monoclinic ordered PbSe0.2Te0.8 (space group #12) was studied in PBEsol, where its min. optical phonon freq. at Γ (imag. as negative) equals 36.61 cm-1.